First-principles data

tetragonal TaTi2ScO8 (space group I-4) / SevenNet-l3i5+D3(BJ) (machine-learned potential) / volume: 10.3 Å³/atom
SnCuO2 (space group P4mm), sheet, 4 layers / PBE+D3 / density of states within about 0.2 eV of the Fermi level: 0.282 states/eV per atom
2H-silver cobalt oxide (space group P63/mmc) / HSEsol / calculated smallest direct gap: 2.923 eV
monoclinic AlGaB2N4(010) surface (space group Cm), 5.7 Å thick / PET-OMat-S+D3(BJ) (machine-learned potential) / surface energy: 1.55 J/m2
trigonal ordered Si0.375Ge0.625 (space group P3m1), point defect P_{Ge} (site 3 of 5), 5% P substitution / DFT-HSE06 (remark: doubtful: the step to a band edge, which was taken from another method's bands, may not hold here) / calculated gap between filled and empty levels: 0.000 eV
monoclinic ordered NbAs0.5P0.5(010) surface (space group Pc), 14.5 Å thick / DFT-PBE / mean distance to the nearest neighbour: 2.535 Å / distance between the film's outermost nuclei: 13.65 Å / shortest distance between two atoms: 2.401 Å
Ir3Al (space group Pm-3m) / LDA (VWN) / density of states within about 0.4 eV of the Fermi level: 0.930 states/eV per atom
hexagonal LiRbO(11-20) surface (space group P63/mmc), 3.4 Å thick / PBE+D3(BJ) / ionization energy: 1.80 eV
layered MnLi2O3 (space group C2/m), neutral point defect V_{O} (site 2 of 2), relative to the pure elements, supercell of 36 atoms / DFT-r2SCAN (remark: doubtful: it includes the strain energy of another functional's geometry) / formation energy: 3.62 eV
PdNiGe2 (space group Pmm2), (110) surface, 9.7 Å film / DFT-r2SCAN / work function: 4.70 eV
monoclinic ZnBe3STeSe2 (space group Cm) / r2SCAN+D4 / formation energy: -0.82 eV/atom
orthorhombic Ni4Co3FeB4 (space group Amm2) / DFT-PBEsol / formation energy: -0.32 eV/atom